First-principles data

Na₂BiSbO₆ in R3, #146 by GGA-PBE → bulk elastic modulus 64 GPa
copper by r²SCAN → bulk elastic modulus 163 GPa [lab value: bulk modulus 140 GPa (293 K, soft)]